Simulation summary

When a near-interface V_Ga for SiO2 on polar-face GaN (3.3 Å from the SiO2/Ga-face GaN(0001) interface (interface 1), on the GaN side) is calculated with HISS (remark: one site in one model; the same calculation in HSE06 missed its lab check), the Fermi level position above the GaN VBM where the stable charge state changes between 0 and -1 is 1.51 eV, the Fermi level position above the GaN VBM where the stable charge state changes between -1 and -2 is 2.12 eV and the Fermi level position above the GaN VBM where the stable charge state changes between -2 and -3 is 2.69 eV. When a Ga vacancy with added 3 H near the interface of Al2O3 on GaN(0001) (0.8 Å into the GaN from interface 1, the Ga face, (0001), of GaN against Al2O3) is calculated with HISS (remark: one site in one model; a metastable level in HSE06; the defect moves or rebonds away from this site; includes a wider rearrangement of the stack; the same calculation in HSE06 missed its lab check), the Fermi level position above the GaN VBM where the stable charge state changes between +3 and +2 is 1.90 eV. We ran TASK on Si3N4/GaN(1-100) interface with a nearby nitrogen vacancy (5.2 Å from interface 2 in a-Si3N4, coordinated by 3 Si) (remark: one site in one model; its rebonding leaves an atom further out short of a bond; the same calculation in HSE06 missed its lab check) and found that its Fermi level position above the GaN VBM where the stable charge state changes between +3 and +1 is 2.20 eV. We ran hybrid DFT (HSE06) on an Al vacancy near the interface of pseudomorphic Al0.5Ga0.5N on GaN(0001) (1.0 Å from interface 2 into the Al0.5Ga0.5N facing the N-polar (000-1) face of GaN, bonded to 4 N) (remark: one site in one model; one charge is only metastable; the defect moves or rebonds away from this site; not converged with the cell's size; this method missed its lab check) and found that its Fermi level position above the GaN VBM where the stable charge state changes between +4 and +3 is -0.02 eV, its (+4/+3) charge transition level below the CBM of GaN is 3.23 eV, its Fermi level position above the Al0.5Ga0.5N VBM where the stable charge state changes between +4 and +3 is 0.34 eV and its (+4/+3) charge transition level below the CBM of Al0.5Ga0.5N is 3.81 eV. We ran DFT (r2SCAN) on Al2SiO5/GaN(0001) interface with a nearby oxygen vacancy (1.1 Å deep in amorphous Al2SiO5, from the N-face GaN(000-1) interface (no. 2), at a site with bonds to 2 Al and 1 Si) (remark: one site in one model; a metastable level in HSE06; the same calculation in HSE06 missed its lab check) and found that its Fermi level position above the GaN VBM where the stable charge state changes between +1 and 0 is 1.28 eV.